Computed values

We ran HSE06 ΔSCF on r2SCAN geometries on interstitial N neighboring a S substitutional on C in 4H-carborundum (space group P63mc) (4H polytype, charge -1, on the C site with 4 Si at 1.88 to 1.90 Å, atom: S with 4 Si at 2.08 to 2.28 Å and 1 N at 2.36 Å, part of the defect) (remark: such values missed their lab check, which had only other elements) and found that its S 2p core-level shift with respect to S_C in the +2 charge state is -2.23 eV.